thermal ALD of Rh on Rh(111) using Rh(C2H4)2(acac) and H2O, doses: 10 Pa for 2 s then 100 Pa for 10 s, with 5 s purges, acac: acetylacetonate by a mean-field microkinetic model on rev-vdW-DF2 (worse than guessing on published processes) (remark: this model missed its lab check; the model has no sink for the precursor's carbon, so any that stays limits growth; no growth of Rh, with solid C favoured; that may be false, as this functional puts deposition too far uphill) → net Rh growth per cycle at 200 °C 0.14 atoms/nm²